Calculated properties

alpha-quartz GeO2 (P3121), P on Ge's site next to Y on Ge's site, charge +1, spin 1/2, about C1 symmetry, nucleus: Ge with 4 O at 1.71 to 1.77 Å, 4.04 Å from the atom with the most spin | DD-PBE0 on HSE06 geometries (remark: a lower, rearranged state exists; the isotropic part lacks core polarization) | ⁷³Ge Fermi contact hyperfine interaction: 0.78 MHz | ⁷³Ge dipolar hyperfine constant T (A∥ = a$_{iso}$ + 2T): -0.05 MHz